Simulation summary

Calculations on Ti-alloyed polar Pca2₁ Hf₀.₂₅Zr₀.₇₅O₂ with Ti on 3.12% of cation sites (zero pressure, one Zr₂₄Hf₇TiO₆₄ SQS) with r2SCAN+rVV10 yield a mean Bader charge of Ti of 2.36 e, a mean Bader charge of Zr of 2.69 e, a mean Bader charge of Hf of 2.73 e and a mean Bader charge of O of -1.34 e.